We ran DFT (r2SCAN) on a Ga atom (bonded to 5 O; to 4 O without the defect; 2.43 Å from the defect) at interstitial H (charge +1; as a hydroxyl; nearest metals Ga at 2.4 Å, Zn at 2.5 Å, Zn at 2.6 Å, Ga at 2.7 Å and Ga at 3.0 Å) in amorphous Ga-Zn oxide (Ga:Zn = 2:1) (remark: not checked against measurements; a learned potential made the glass; includes a lasting rearrangement of the glass; without the cell's charged background, about 0.2 eV higher per unit of positive charge; with the core hole its sign may differ) and found that its initial-state Ga 1s binding-energy shift (relative to its element's mean in the defect-free film) is -0.34 eV and its initial-state Ga 1s binding-energy shift (relative to the same atom without the defect) is -0.28 eV.